Calculated properties

monoclinic Al$_{7}$As$_{6}$InP$_{2}$ [Pm], neutral P interstitial, 32-site supercell
functional: DFT (r2SCAN)
maximum atomic displacement in the host lattice: 1.268 Å

rhombohedral CGe$_{6}$Si [R3m], neutral Si vacancy defect, 32-site supercell
functional: DFT (r2SCAN)
maximum atomic displacement in the host lattice: 0.277 Å

trigonal F$_{6}$KNaTi [P312], neutral Cu interstitial, 27-site supercell
functional: DFT (r2SCAN)
maximum atomic displacement in the host lattice: 0.262 Å

SrCa3Sn4O12 [Pm], neutral O vacancy (site 3 of 8), 40-atom cell
functional: hybrid DFT (HSE06)
maximum atomic displacement in the host lattice: 0.144 Å

monoclinic ordered In$_{0.2}$Ga$_{0.8}$N [Cm], neutral H interstitial, 30-site supercell
functional: DFT (r2SCAN)
maximum atomic displacement in the host lattice: 0.234 Å

Ti10CuSb5 [C2], neutral H interstitial, 32-atom cell
functional: DFT (r2SCAN)
maximum atomic displacement in the host lattice: 0.130 Å

stannite-type CuInMn$_{2}$Se$_{4}$ [I$\bar{4}$2m], neutral Mn interstitial, 32-site supercell
functional: DFT (r2SCAN)
maximum atomic displacement in the host lattice: 1.794 Å

trigonal AgF$_{6}$KSi [P312], neutral K interstitial, 27-site supercell
functional: DFT (r2SCAN)
maximum atomic displacement in the host lattice: 2.205 Å

tetragonal AlPt$_{6}$Sc [P4/mmm], neutral B interstitial, 32-site supercell
functional: DFT (r2SCAN)
maximum atomic displacement in the host lattice: 0.140 Å

rhombohedral Ir$_{2}$La$_{6}$RhRu [R3], neutral Rh interstitial, 30-site supercell
functional: DFT (r2SCAN)
maximum atomic displacement in the host lattice: 0.109 Å

tetragonal AuPt$_{8}$ [I4/mmm], neutral O interstitial, 27-site supercell
functional: DFT (r2SCAN)
maximum atomic displacement in the host lattice: 0.251 Å

monoclinic AsAu$_{2}$Ba$_{4}$P [P2/m], neutral Cu interstitial, 32-site supercell
functional: DFT (r2SCAN)
maximum atomic displacement in the host lattice: 0.370 Å

In2GaAl3Sb6 [P-4m2], neutral F interstitial, 24-atom cell
functional: DFT (r2SCAN)
maximum atomic displacement in the host lattice: 0.736 Å

KHSe3 [P-1], neutral F interstitial, 30-atom cell
functional: DFT (PBEsol)
maximum atomic displacement in the host lattice: 1.274 Å

orthorhombic ordered Ba$_{0.5}$Ca$_{0.5}$Au$_{5}$ [Pmmm], neutral O interstitial, 24-site supercell
functional: DFT (r2SCAN)
maximum atomic displacement in the host lattice: 0.223 Å

tetragonal Pt$_{9}$ScTi$_{2}$ [P4/mmm], neutral B interstitial, 24-site supercell
functional: DFT (r2SCAN)
maximum atomic displacement in the host lattice: 0.138 Å

Y6RuSb2 [P-62m], neutral Ru interstitial, 27-atom cell
functional: DFT (r2SCAN)
maximum atomic displacement in the host lattice: 1.195 Å

hexagonal InPdPtY [P6$_{3}$mc], neutral Pd interstitial, 32-site supercell
functional: DFT (r2SCAN)
maximum atomic displacement in the host lattice: 0.408 Å

monoclinic Co$_{5}$Pt$_{7}$ [Cm], neutral H interstitial, 36-site supercell
functional: DFT (PBEsol)
maximum atomic displacement in the host lattice: 0.067 Å

tetragonal BiF$_{2}$Sr$_{2}$ [I4/mmm], neutral Bi interstitial, 25-site supercell
functional: DFT (r2SCAN)
maximum atomic displacement in the host lattice: 1.376 Å

Yb4As3 [I-43d], neutral N interstitial, 28-atom cell
functional: DFT (r2SCAN)
maximum atomic displacement in the host lattice: 0.151 Å

In3Ga4Sb7 [P1], neutral Sb interstitial, 28-atom cell
functional: DFT (PBEsol)
maximum atomic displacement in the host lattice: 2.194 Å

triclinic I$_{2}$S$_{2}$Zr [P$\bar{1}$], neutral I interstitial, 30-site supercell
functional: r²SCAN+D3(BJ)
maximum atomic displacement in the host lattice: 0.572 Å

trigonal AcFeH$_{6}$Na [P3m1], neutral H interstitial, 27-site supercell
functional: DFT (r2SCAN)
maximum atomic displacement in the host lattice: 0.159 Å

RbScCr2O8 [C2/m], neutral H interstitial, 48-atom cell
functional: DFT (r2SCAN)
maximum atomic displacement in the host lattice: 0.283 Å

SrCo2GeP [I4mm], neutral Co interstitial, 25-atom cell
functional: DFT (r2SCAN)
maximum atomic displacement in the host lattice: 0.529 Å

hexagonal AuO$_{2}$Rh [P6$_{3}$/mmc], neutral Au interstitial, 32-site supercell
functional: DFT (r2SCAN)
maximum atomic displacement in the host lattice: 1.213 Å

trigonal Al$_{4}$BaO$_{8}$Sr [P$\bar{3}$1m], neutral Al interstitial, 42-site supercell
functional: DFT (r2SCAN)
maximum atomic displacement in the host lattice: 0.341 Å

monoclinic GeMgNb$_{2}$O$_{8}$ [Cm], neutral Mg interstitial, 36-site supercell
functional: hybrid DFT (HSE06)
maximum atomic displacement in the host lattice: 0.569 Å

tetragonal B$_{2}$Fe$_{2}$Hf [I4/mmm], neutral B vacancy defect, 40-site supercell
functional: DFT (r2SCAN)
maximum atomic displacement in the host lattice: 0.157 Å

orthorhombic ordered CsCl$_{0.25}$I$_{0.75}$ [Cmmm], neutral Cl interstitial, 32-site supercell
functional: DFT (r2SCAN)
maximum atomic displacement in the host lattice: 0.393 Å

SiP [P-3m1], neutral Si interstitial, 36-atom cell
functional: r²SCAN+D3(BJ)
maximum atomic displacement in the host lattice: 0.215 Å